DFT results

1. baddeleyite (ZrO2), point defect Pt_Zr, charge +1, spin 1/2, about C1 symmetry, nucleus: Zr with 7 O at 2.04 to 2.34 Å, 2.34 Å from the atom with the most spin: HSE06 (remark: hardly checked against measurements for such a metal; the isotropic part is numerically unsure by about 3 MHz; the isotropic part lacks core polarization) ⁹¹Zr principal hyperfine coupling constant of smallest magnitude 5.15 MHz, ⁹¹Zr principal hyperfine coupling constant of intermediate magnitude 5.58 MHz, A(⁹¹Zr) principal value (largest in magnitude) 6.34 MHz